DFT results

Compound; Space group; System; Method; Average nearest-neighbor distance ⟨dNN⟩ [angstrom]; Average distance from the Pt site to its 8 nearest neighbors [angstrom]
Cr6FePt5; Immm; on the lattice of Cr6FeCo5; DFT (PBEsol); 2.251; 2.518